Calculated properties

- F$_6$Li$_2$MgMn [No. 146]: r2SCAN+U E above hull 19 meV/atom, volumetric mass density 3.29 g/cm3
- BaS$_4$Ti [No. 15]: r2SCAN+rVV10 shifted to the HSE06 gap principal refractive index at 589 nm (axis inclined 34° to c) 2.52, refractive index along the b axis at 589 nm 2.59, real part of the refractive index at 589 nm with the electric field 28° off the a axis 2.88